PET-MAD-S 1.6 (machine-learned potential) predicts that Sb substituting for W (site 2 of 2) in W2MoVSe8 [Pmm2] (1 in 4) (remark: doubtful: it includes the strain energy of another functional's geometry) has a substitution energy E_sub of 4.12 eV.

DFT (LDA) gives a Ru-on-Pd substitution in Cu3Au-type PdCu3 (1/8 substitution) (remark: doubtful: it includes the strain energy of another functional's geometry) a substitution energy E_sub of 1.84 eV.

SevenNet-l3i5 (machine-learned potential) gives a Nb-on-Fe substitution in full-Heusler Co2FeSi (1/8 substitution) a substitution energy E_sub of 0.02 eV.

r2SCAN+SOC gives a Si-on-Ge substitution in La3GeSe2 [C2/m, no. 12] (1/5 substitution) (remark: doubtful: it includes the strain energy of another functional's geometry) a substitution energy E_sub of 0.47 eV.

revTPSS gives a Zr-on-Mg substitution in cubic magnesium dioxide (1/8 substitution) (remark: doubtful: it includes the strain energy of another functional's geometry) a substitution energy E_sub of -2.17 eV.

N12 gives a Bi-on-Pb substitution (site 4 of 7) in Pb7S3SeTe3 [Cm, no. 8] (1/21 substitution) (remark: doubtful: it includes the strain energy of another functional's geometry) a substitution energy E_sub of 0.85 eV.

DFT-HSE06 predicts that Mn substituting for Pt in Pt2In3 [P-3m1] (1 in 12) (remark: doubtful: it includes the strain energy of another functional's geometry) has a substitution energy E_sub of 1.86 eV.

r2SCAN+D3(BJ)-ATM+SOC predicts that an Au-on-Pd substitution (next to 1 As) in V2Pd8As [P-1, no. 2] (1/24 substitution) (remark: doubtful: it includes the strain energy of another functional's geometry) has a substitution energy E_sub of 0.50 eV.

SCAN+rVV10 predicts that a H-on-O substitution in strontium indium oxide (SrIn2O4) [Fd-3m, no. 227] (1/16 substitution) (remark: doubtful: it includes the strain energy of another functional's geometry) has a substitution energy E_sub of 4.94 eV.

DFT-HSE06 predicts that a Br-on-S substitution (site 1 of 4) in Cd5ZnS4Se2 [P1, no. 1] (1/8 substitution) has a substitution energy E_sub of 1.29 eV.

DFT-HSE06 predicts that a Ga-on-Sn substitution (8-fold site) in Sr2AgSn5 [I4mm, no. 107] (1/20 substitution) has a substitution energy E_sub of 0.08 eV.

DFT-PBEsol predicts that a Sn-on-Ge substitution (7-fold site) in Pt3Ge2 [Cmcm, no. 63] (1/12 substitution) has a substitution energy E_sub of 0.23 eV.

PET-OMat-S+D3(BJ) (machine-learned potential) predicts that a Mg-on-In substitution (site 3 of 4) in In4Al3As2Sb5 [Cm, no. 8] (1/12 substitution) has a substitution energy E_sub of 0.04 eV.

PET-OMat-S (machine-learned potential) gives a Co-on-Pd substitution in BaCa3Pd [I4mm, no. 107] (1/5 substitution) a substitution energy E_sub of 2.15 eV.

r2SCAN+rVV10 gives an Al-on-Co substitution in Ca2CoC2N2 [Ibam, no. 72] (1/4 substitution) a substitution energy E_sub of 1.83 eV.

DFT-HSE06 gives Mg substituting for In in Yb3InC [Pm-3m] (1 in 8) a substitution energy E_sub of 0.67 eV.

PET-OMat-S (machine-learned potential) predicts that a Co-on-Ni substitution in NiHfP2 [P4/nmm, no. 129] (1/8 substitution) has a substitution energy E_sub of 0.15 eV.

MACE-MPA-0+D3(BJ) (machine-learned potential) gives an I-on-Te substitution (site 1 of 4) in AuGaTe2 [P1, no. 1] (1/12 substitution) a substitution energy E_sub of -0.73 eV.

DFT-r2SCAN predicts that a Re-on-Ta substitution (site 2 of 2) in 4Hb-tantalum(IV) selenide (1/12 substitution) (remark: doubtful: it includes the strain energy of another functional's geometry) has a substitution energy E_sub of 1.20 eV.

DFT-HSE06 gives an Y-on-Sc substitution (6-fold site) in Sc7Cl12 [R-3, no. 148] (1/14 substitution) a substitution energy E_sub of -0.33 eV.

r2SCAN+SOC predicts that a Ge-on-Sb substitution (site 2 of 4) in In4AlAsSb4 [Imm2, no. 44] (1/12 substitution) (remark: doubtful: it includes the strain energy of another functional's geometry) has a substitution energy E_sub of 0.92 eV.

r2SCAN+D3(BJ)-ATM predicts that a Ru-on-Hg substitution in stannite Cu2HgSiTe4 (1/4 substitution) has a substitution energy E_sub of 1.72 eV.

DFT-PBEsol gives Pb substituting for In in TiAuIn2 [P4/mmm] (1 in 16) a substitution energy E_sub of 0.67 eV.

DFT-HSE06 predicts that a Sb-on-Sn substitution in Pb3SnS4 [Pm, no. 6] (1/4 substitution) (remark: doubtful: it includes the strain energy of another functional's geometry) has a substitution energy E_sub of 1.23 eV.

SevenNet-l3i5 (machine-learned potential) predicts that a Cl-on-O substitution (site 1 of 4) in strontium tin oxide (SrSnO3) [C222_1, no. 20] (1/24 substitution) has a substitution energy E_sub of 2.07 eV.

DFT-HSE06 predicts that As substituting for Si in Y2Pt4Ga3Si [P-4m2] (1 in 4) has a substitution energy E_sub of 0.51 eV.

r2SCAN+rVV10 predicts that a C-on-O substitution (3-fold site) in PdAgO3 [Cmmm, no. 65] (1/18 substitution) (remark: doubtful: it includes the strain energy of another functional's geometry) has a substitution energy E_sub of 3.73 eV.

DFT-PBEsol gives a Cd-on-Au substitution in LaAuCu4 [F-43m, no. 216] (1/4 substitution) a substitution energy E_sub of 0.49 eV.

r2SCAN+SOC predicts that a Hf-on-Nb substitution in TaNb [Fd-3m, no. 227] (1/16 substitution) has a substitution energy E_sub of 0.30 eV.

vdW-DF-cx predicts that an I-on-Se substitution (site 1 of 3) in ZrSn4S7Se3 [P3m1, no. 156] (1/9 substitution) (remark: doubtful: it includes the strain energy of another functional's geometry) has a substitution energy E_sub of 0.01 eV.

PET-OMat-S (machine-learned potential) gives a Sr-on-Eu substitution in EuPtGe [P2_13, no. 198] (1/8 substitution) a substitution energy E_sub of 0.12 eV.

rev-vdW-DF2 gives a Cl-on-Te substitution in Cu2CdSnSe2Te2 [Fmm2, no. 42] (1/8 substitution) (remark: doubtful: it includes the strain energy of another functional's geometry) a substitution energy E_sub of -0.88 eV.